Computed values

| Compound | Case | Functional | Remark | dNN of Ru [angstrom] |
|---|---|---|---|---|
| an extra Ru atom in amorphous Ta3N5 | charge +4, mean over cells' lowest sites | r2SCAN | this method missed its lab check; a learned potential made the glass | 1.90 |
| Ru interstitial in a-Zr2Al2O7 | defect charge +2, energetically preferred site of each cell, arithmetic mean over cells | r2SCAN | this method missed its lab check; a learned potential made the glass | 2.04 |